First-principles data

formula & symmetry & case & theory & remark & result \\
\hline
tetragonal BaScSi & No. 129 & - & DFT-r2SCAN & - & ρ(300 K) 87.2 μΩ·cm \\
Rb2Au2SeTe & Amm2 & - & r2SCAN+D3(BJ)-ATM+SOC & - & atomic volume 34.6 A^3/atom \\
La2Ni3Ge & P-6m2 & -0.5% biaxial strain in the (0001) plane & DFT-PBEsol & - & minimum optical phonon frequency ω_min at the Γ point (imaginary modes negative) 76.22 cm⁻¹ \\
cubic MgTi2O4 & No. 227 & +2% uniaxial strain along [001] & DFT-PBEsol & - & minimum optical phonon frequency ω_min at the Γ point (imaginary modes negative) 168.8 cm⁻¹ \\
trigonal Ba3OTe2 & No. 164 & - & DFT-HSE06 & - & calculated min. direct gap 2.475 eV \\
monoclinic MoZn & No. 11 & - & DFT-PBEsol & - & ρ(300 K) 18.8 μΩ·cm \\
monoclinic MgLi2SnSSe3 & No. 8 & - & DFT-HSE06 & doubtful & hole effective mass (harmonic mean over directions) 0.636 m0 \\
tetragonal RhPt2Al3 & No. 123 & - & PBEsol+DMFT & - & maximum long-time d-shell magnetic moment in the paramagnetic phase 0.057 μB; maximum instantaneous local moment of a d shell 1.110 μB; quasiparticle mass enhancement 1.022 \\
MgTlSbCl6 & P312 & - & DFT-r2SCAN & - & minimum optical phonon frequency ω_min at the Γ point (imaginary modes negative) 17.48 cm⁻¹ \\
tetragonal LuSiS & No. 129 & - & MACE-MPA-0 (machine-learned potential) & - & atomic volume 18.6 A^3/atom \\
tetragonal CsRbCa2Sb2 & No. 99 & - & DFT-HSE06 & - & calculated min. direct gap 2.302 eV \\
orthorhombic BiSbS2O2 & No. 63 & - & DFT-HSE06 & - & formation energy per atom -0.68 eV atom⁻¹ \\
tetragonal MgLaZn2In & No. 119 & - & DFT-r2SCAN & - & formation energy per atom -0.43 eV atom⁻¹ \\
MgAgZn & Imma & - & DFT-r2SCAN & - & calculated E_gap 0.00 eV \\
tetragonal V2RhSi2 & No. 127 & on the lattice of Ti2RhSi2 & OFR2 & - & mean density of states in a window of roughly ±0.2 eV centred on EF 0.629 states/eV per atom; spin polarisation in the vicinity of the Fermi level 46.76 %; largest atomic spin magnetic moment 1.228 μB \\
tetragonal Hf2Sn & No. 140 & - & DFT (LDA) & - & atomic volume 21.1 A^3/atom \\